According to HSE06, Sr$_{3}$CaGe$_{2}$O$_{8}$ [#38] has a ΔE$_{mix}$ vs. I4/mmm Ca$_{2}$GeO$_{4}$ and I4/mmm Sr$_{2}$GeO$_{4}$ of 8.449 meV/atom.